Calculated properties

Calculations on trigonal Ge2V2Te5 (space group P-3m1) with DFT-PBE yield a net spin moment of 0.5 μB/atom.

Calculations on orthorhombic Te2V2O9 (space group Fdd2) ((001)-plane biaxial strain: +3%, cell clamped out of plane) with DFT-PBEsol yield an E(ε) − E(0) of 4.033 meV atom⁻¹ and an average in-plane stress (tensile positive) of 1.929 GPa.

Calculations on a 2D sheet of Mo2S3Se with PET-MAD-S 1.6 (machine-learned potential) yield a formation energy of -0.9 eV/atom.

With DFT-PBEsol, we obtain for chalcopyrite BeSiN2 (under uniaxial strain of +0.8% in the [001] direction) an average transverse strain of -0.242 %.

Calculations on tetragonal MoLaKO4 (space group P4/nmm) with MACE-MPA-0 (machine-learned potential) (remark: without LO-TO splitting) yield a maximum zone-center phonon frequency (no LO-TO splitting) of 640 cm⁻¹.

With DFT-PBEsol, we obtain for tetragonal Al4Ni15Ge (space group P4/mmm) (remark: doubtful) an average DOS within approximately ±0.4 eV of the Fermi level of 0.813 states/eV per atom and a degree of spin polarisation around E_F of -24.18 %.

With DFT-PBEsol, we obtain for tetragonal Ag2YB2C (space group I4/mmm) (remark: without LO-TO splitting) a maximum zone-center phonon frequency (no LO-TO splitting) of 1446 cm⁻¹.

Calculations on triclinic CoY6Br10 (space group P-1) (under uniaxial strain of -3% in the [100] direction) with DFT-PBEsol (remark: doubtful: the cells may differ in a second way, such as a distortion that only some of them made, so their differences needn't come from the stated change) yield a maximum local spin moment of 0.128 Bohr magnetons, an E(ε) − E(0) of 4.677 meV atom⁻¹ and an axial stress under uniaxial loading (tensile positive) of -1.036 GPa.

With DFT-PBEsol, we obtain for tetragonal Pt2AgTi (space group P4/mmm) a c-axis Drude plasma frequency of 4.346 eV, a mean ρ_0 × λ over crystal directions of 10.91 10⁻¹⁶ Ω m², a ρλ figure of merit for basal-plane transport of 13.72 10⁻¹⁶ Ω m² and a (ρλ)_c of 7.733 10⁻¹⁶ Ω m².

Calculations on monoclinic NbTaSe5 (space group Cm) (under uniaxial strain of -3% in the [001] direction) with DFT-PBE yield a calculated E_g^dir of 0.640 eV.

With DFT-PBEsol, we obtain for melilite-type MgSr2Ge2O7 (under uniaxial strain of +1% in the [001] direction) an E(ε) − E(0) of 0.424 meV atom⁻¹ and an axial stress under uniaxial loading (tensile positive) of 1.084 GPa.

Calculations on 1T-SnSe2 (under uniaxial strain of -0.75% in the [0001] direction) with DFT-HSE06 yield a calculated band-gap energy of 0.8 eV. Experimentally, unstrained SnSe2 (CdI2 type (C6), P-3m1) has a band gap of 1.0 eV (indirect).